Simulation summary

rev-vdW-DF2 predicts that Ni(acac)2(ads) on Ni(111) (acac: acetylacetonate) has a shortest bond from adsorbate Ni to surface Ni of 2.50 Å, a shortest bond from adsorbate C to surface Ni of 2.01 Å, a shortest bond from adsorbate O to surface Ni of 1.99 Å, a longest C-C bond length within the adsorbate of 1.51 Å, a longest Ni-O bond length within the adsorbate of 1.92 Å and a longest C-O bond length within the adsorbate of 1.38 Å.
rev-vdW-DF2 gives the Ni(CO)<sub>4</sub>/NiAl(110) adsorption system (Al/Ni-terminated, precovered with 22.4 Ni atoms nm⁻²) (surface cell area 0.94 nm²) (remark: the surface itself rearranges; an adsorbed state may be short-lived; it may split as it lands) a shortest bond from adsorbate Ni to surface Ni of 2.45 Å, a shortest bond from adsorbate C to surface Ni of 1.81 Å, a shortest bond from adsorbate O to surface Ni of 1.98 Å, a longest Ni-C bond length within the adsorbate of 2.17 Å and a longest C-O bond length within the adsorbate of 1.25 Å.